Calculated properties

Compound & Space group & System & Method & Remark & Result \\
\hline
amorphous gallium-zinc oxide (1:1 Ga:Zn) & - & O atom (bonded to 3 Ga at 1.88 to 1.90 Å), non-defective cell, melt-quench realization 3 & r²SCAN with semicore states & such values missed their lab check; a learned potential made the glass & quadrupole coupling C_Q of ¹⁷O 5.32 MHz \\
amorphous gallium-zinc oxide (5:1 Ga:Zn) & - & Zn atom (bonded to 4 O; 3.02 Å from the defect) at interstitial H (charge -1; as a hydroxyl; nearest metals Ga at 2.4 Å, Ga at 2.6 Å, Ga at 2.7 Å, Zn at 3.0 Å and Ga at 3.2 Å) & LAK on r²SCAN geometries & such values missed their lab check; a learned potential made the glass; metals trap two of the electrons & quadrupole coupling C_Q of ⁶⁷Zn 21.2 MHz \\
bare monoclinic ZrO2(-111) & - & S atom (in CH3S; bonded to C, and to 2 Zr of the surface; accepting an H bond from O) of reacted MeSH (split into CH3S (on Zr) and H (on O)), coverage 0.75 per nm² & r²SCAN+rVV10 & other products may be lower & bond length S-C 1.82 Å; shortest bond length S-Zr (to the surface) 2.63 Å; longest bond length S-Zr (to the surface) 3.06 Å; hydrogen-bond length from H to its acceptor (accepted from O) 2.44 Å; height above the adsorbate-free surface's top heavy atom 0.9 Å \\
Al2Pt & Fm-3m & I interstitial, kick-out configuration with I on the Pt site, in equilibrium with 1 bar HI and 1 bar H2, provided no compound precipitates & PBEsol on rescaled r²SCAN geometries & not checked against measurements; the lowest interstitial has a host atom off its site, which may take a high barrier to reach; in the undisturbed crystal it would dissolve less, bind to vacancies much more strongly and perhaps move faster & log10 of the solubility in I atoms per host atom (100 °C) -30.1; log10 of the solubility in I atoms per host atom (400 °C) -18.7; log10 of the solubility in I atoms per host atom (800 °C) -13.4 \\
otherwise Cl-passivated Ge(001)-2×1 surface & - & reaction GeCl4(g) → GeCl3* + Cl* (dissociative adsorption) at the two atoms of one dimer (bare Ge and bare Ge), lateral cell area of 2.56 nm² & r²SCAN+rVV10 & this method missed its lab check on barriers & activation barrier (from the adsorbed state) 0.53 eV; transition-state energy (relative to the separated reactants) -0.14 eV; reverse barrier 1.72 eV; overall barrier (largest rise from any state to a later one) 0.53 eV \\
theta-Al2O3 & C2/m & F on O's site next to N on O's site, charge +1, spin 1/2, on the O site with 3 Al at a mean 1.83 Å and the O site with 3 Al at a mean 1.79 Å, about C1 symmetry, nucleus: O with 3 Al at 1.76 to 1.90 Å, 2.62 Å from the atom with the most spin & HSE06 & - & net p spin on the atom (in its PAW sphere) 0.047 electrons \\
F-43m GaSb with [Ge_Sb] = 1.1×10²¹ cm⁻³ (6.25% of Sb sites) & - & ordered neutral dopants, r2SCAN+rVV10 lattice parameters of the pristine host, spin-orbit coupling neglected & LAK on r²SCAN geometries & the same calculation in HSE06 missed its lab check & rise of the absorption edge 0.629 eV; optical effective mass of the holes 0.355 m_e; unscreened plasma energy 2.07 eV \\
charge-compensated La-doped HfO2, space group Pbcn (No. 60), 6.25% cation-site doping, 1.56% of O sites vacant & - & on a (111) polar-phase template at +1% epitaxial strain, in its own energetically favored orientation, one Hf30La2O63 quasirandom configuration & HSE06 on r²SCAN+rVV10 geometries & not checked against measurements & energy relative to the polar Pca21 film 29.3 meV per formula unit \\
rutile GeO2 & - & Cr dopant on a Ge site, spin-polarized, total moment 1 μB at charge state +1 and 2 μB at charge state 0 & HISS & this method missed its lab check & transition level above valence band (+1/0) 0.20 eV; transition level below conduction band (+1/0) 4.84 eV \\
MeCpH/Ir(100) & - & MeCpH: 1-methylcyclopentadiene & r²SCAN+rVV10//rev-vdW-DF2 & the same calculation in rev-vdW-DF2 missed its lab check & adsorption energy (negative if bound) -3.50 eV; formation energy (against CH4(g) and H2(g)) 3.81 eV \\
unmodified ruthenium (0001) & - & ordered monolayer of the amine C6H7N (R-NH2 → RNH2*, R = phenyl), grafting density 4.54 molecules/nm², 2 per simulation cell & r²SCAN+rVV10 on rev-vdW-DF2 geometries & this kind of calculation missed its lab check; such changes were mostly too negative; not every molecule is bonded to the surface & change in work function on coating -1.86 eV \\
gas-phase ion-pair formation e⁻ + Co(acac)(C4H6) → Co(acac)⁻ + 1,3-C4H6⁺ + e⁻ & - & acac: acetylacetonato, ligand: butadiene & r²SCAN-D4//ωB97X-D3(BJ) & not checked against measurements & thermochemical threshold energy at 0 K 10.45 eV \\
polar orthorhombic (Pca21) ZrO2 with Mg on 3.12% of the cation sites, compensating vacancies on 1.56% of the O sites and uncompensated vacancies on 3.12% of the O sites & - & stress-free, one quasi-random Zr31MgO61 cell & r2SCAN & not checked against measurements & mean static permittivity (at fixed strain) 27.4; mean optical permittivity 5.34; static permittivity along the long axis a (at fixed strain) 22.3; static permittivity along b (at fixed strain) 28.7; static permittivity along the polar axis c (at fixed strain) 31.1 \\
amorphous In-Ga-Zn oxide (In:Ga:Zn = 1:2:1) & - & Ga atom (bonded to 4 O; 3.18 Å from the defect) at an O vacancy with two H 2.2 and 4.7 Å away (charge +2; as one H on metal and a hydroxyl; the missing O was bonded to 2 In, 1 Ga and 1 Zn; the metals nearest to the vacant site are Zn at 2.0 Å, Ga at 2.1 Å, In at 2.5 Å, In at 2.9 Å and Ga at 3.2 Å) & r2SCAN & such values missed their lab check; a learned potential made the glass & quadrupole coupling C_Q of ⁷¹Ga 14.5 MHz; field-gradient asymmetry η 0.54 \\
gaseous CaBr & - & name: calcium monobromide & binary-encounter-Bethe (BEB) theory on G0W0 levels//ωB97X-D3(BJ) & not checked against measurements & total electron-impact ionization cross section at 50 eV 9.76 Å²; total electron-impact ionization cross section at 70 eV 9.15 Å²; total electron-impact ionization cross section at 100 eV 8.06 Å²; total electron-impact ionization cross section at 200 eV 5.60 Å²; total electron-impact ionization cross section at 500 eV 2.97 Å²; total electron-impact ionization cross section at 1000 eV 1.73 Å² \\
amorphous In-Ga-Zn oxide (In:Ga:Zn = 2:1:2) & - & Zn atom (bonded to 4 O; 2.53 Å from the defect) at interstitial H (charge +1; as a hydroxyl; nearest metals Zn at 2.5 Å, In at 2.7 Å, Zn at 2.7 Å, In at 2.8 Å and In at 3.5 Å) & HSE06 on r²SCAN geometries & such values missed their lab check; a learned potential made the glass; includes a lasting rearrangement of the glass; the sign means little, as η is near 1 & quadrupole coupling C_Q of ⁶⁷Zn -6.8 MHz \\
bond-breaking step that turns adsorbed CH3CH(CH2)N into adsorbed CH3CH(CH)N plus hydrogen adatom on Co/Si-terminated CoSi2(110) & - & - & r²SCAN+rVV10//rev-vdW-DF2 & not checked against measurements & reaction energy (each species adsorbed separately) 0.04 eV \\
the gas-phase oxidative addition Rh(EtCp)(CO) + GeH4 → RhH(EtCp)(GeH3)(CO) & - & - & PBE0-D3(BJ)//ωB97X-D3(BJ) & the same calculation in ωB97M-V missed its lab check on transition metals' reaction enthalpies & reaction enthalpy at 298 K -210.7 kJ/mol \\
prereactive complex in the gas-phase abstraction reaction of O atoms with Al(CH3)3 forming Al(CH2)(CH3)2 and OH & - & 2S+1 = 3 & ωB97M-V//ωB97X-D3(BJ) & not checked against measurements & enthalpy at 298 K relative to the separated reactants -156.7 kJ/mol \\
excess carbon atom in a-Ti35Si22N43 & - & one cell, highest-energy saddle of the lowest-barrier percolating path, nearby atoms: Si 1.77 Å, Ti 1.94 Å, Ti 1.98 Å, ZPE omitted & RPBE on rescaled r²SCAN geometries & not checked against measurements; for H in metallic glasses such barriers are mostly above the measured ones; a learned potential made the glass & activation energy of permeation (per atom, from diamond) 2.76 eV \\
clean β-Ga2O3(010) surface & - & surface Ga atom (bonded to 5 O; 1.7 Å below the adsorbate-free surface's top heavy atom) beside intact adsorbed HfCl4, 0.73 nm⁻² coverage & PBEsol ΔSCF on r²SCAN+rVV10 geometries & its lab check passed, but had no case like this; the surface is metastable, as it has a lower form; at best metastable, as a reacted form is lower; a bond of the surface opens & core-level Ga 2p3/2 binding-energy shift (relative to the substrate's own line) 0.36 eV \\
α-quartz SiO2 & P3221 & Re on Si's site, charge +1, spin 1, about C2 symmetry, nucleus: Si with 4 O at 1.60 to 1.66 Å, 3.21 Å from the atom with the most spin, mean of 2 alike & HSE06 & the isotropic part lacks core polarization & isotropic ²⁹Si hyperfine coupling a -10.8 MHz; axial ²⁹Si hyperfine coupling b (A∥ = a + 2b) -1.24 MHz \\
CH2CH2OH on C6H6-precovered Mo(110) (1.7 C6H6/nm²) & - & lateral cell area: 1.75 nm² & rev-vdW-DF2 & this method missed its lab check on clean surfaces; the clean surface was searched harder than the layer; the clean surface's cell may differ in width & change in adsorption energy from the clean surface (positive if weaker) 0.22 eV \\
amorphous mixed oxide of indium, gallium and zinc in the atomic proportions 1:1:2 & - & H atom (neighbours Zn at 1.66 Å (which has 3 O), Zn at 1.78 Å (3 O); nearest O at 2.54 and 2.60 Å) at an O vacancy holding one H (charge -1; as H on metal; the missing O was bonded to 2 Ga and 1 Zn; nearest metals Ga at 1.5 Å, Ga at 1.7 Å, Zn at 2.1 Å, Zn at 3.2 Å and Zn at 3.4 Å) & LAK on r²SCAN geometries & such values missed their lab check, which had only other elements; a learned potential made the glass; metals trap two of the electrons, and in HSE06 such forms are almost never as stable as charge +1; the sign means little, as η is near 1 & quadrupole coupling C_Q of ²H 0.038 MHz; field-gradient asymmetry η 0.91 \\
zinc blende ZnS & - & unstrained & LDA & the same calculation in HSE06 missed its lab check & computed band gap 2.12 eV \\
ordered Hf0.5Zr0.5O2 & Pc & defect pair of a F dopant on an O site and a Ti dopant on a Hf site, polar orthorhombic phase, Hf and Zr in alternate (001) planes, charge -1, spin 1, on the O site with 2 Hf and 1 Zr at a mean 2.11 Å, about C1 symmetry, nucleus: Hf with 7 O at 2.06 to 2.29 Å, 3.5 Å from the atom with the most spin & PBEsol on HSE06 geometries & - & net spin on the atom (in its Voronoi cell) 0.007 electrons \\
La_Hf substitution in the TiN(001)/amorphous HfO2/TiN(001) sandwich & - & in amorphous HfO2, 5.4 Å from the outermost electrode layer at interface 1, site with 6 O nearest neighbours, areal density 8.6×10¹³ cm⁻² & r2SCAN & one site in one model & charge state at the electrode's Fermi level -1 e; number of Bader electrons that the electrode gains from the defect -0.43; Bader charge of the La atom 2.15 e; length of the La atom's shortest bond, to O 2.300 Å \\
amorphous mixed oxide of indium, gallium and zinc in the atomic proportions 1:4:1 & - & In atom (bonded to 5 O; 3.98 Å from the defect) at an O vacancy (charge +2; the missing O was bonded to 1 In and 2 Ga; nearest metals Ga at 2.6 Å, In at 2.6 Å, Ga at 2.8 Å, Ga at 3.0 Å and Ga at 3.2 Å) & r2SCAN & not checked against measurements; a learned potential made the glass; without the cell's charged background, about 0.2 eV higher per unit of positive charge; with the core hole its sign may differ & initial-state In 1s binding-energy shift (relative to its element's mean in the defect-free film) -0.33 eV; initial-state In 1s binding-energy shift (relative to the same atom without the defect) 0.03 eV \\
(100) surface of Si0.5Ge0.5 whose dimers each carry OH on silicon and H on germanium, on alternate sides of the row & - & etch step (*Ge)2(*GeH)Si(OH) + H2O(g) → (*Ge)2Si(OH)2 + *GeH2 (H2O breaking the Si-Ge dimer bond), at the Si atom initially bonded to one O (1.66 Å) and three Ge (2.39, 2.39, 2.46 Å), 2.46 Å bond cleaved, 1.22 nm² surface cell & RPBE//r²SCAN+rVV10 & r2SCAN+rVV10 missed its lab check on barriers; one random arrangement of the alloy & activation barrier (from the adsorbed state) 1.51 eV; transition-state energy (relative to the separated reactants) 1.23 eV; reverse barrier 1.49 eV \\
a-InGaZnO4 terminated by OH at an areal density of 6.9 nm⁻² & - & band of the bend of OH bonded to Ga and In (the lower in wavenumber of 2 such; one mode per cell) at the reacting site after the step O-GaMe2* + H2O → O-GaMe(OH)* + CH4 (earlier: GaMe3 binds at O-H and loses Me as CH4), A_cell = 1.2 nm² & r²SCAN+rVV10 & such values missed their lab check in r2SCAN+rVV10; one small patch, and a learned potential made the glass; the product may have lower forms & harmonic wavenumber 776 cm-1; harmonic wavenumber with D in place of H 569 cm-1 \\
InN & - & Ag dopant on an In site & r²SCAN with HSE06 band edges & a further charge may be stable; this method missed its lab check & lowest stable charge 0.00 e \\
wurtzite AlN with Sr on 25% of the cation sites and Hf on 25% of the cation sites & - & stress-free, one quasi-random Al24Sr12Hf12N48 cell, lowest unconstrained path found for polarization reversal in 48 formula units & r²SCAN+rVV10 & - & volume per cation site (at the transition state) 27.50 Å³; c/a ratio (at the transition state) 1.556; computed band gap (at the transition state) 1.71 eV \\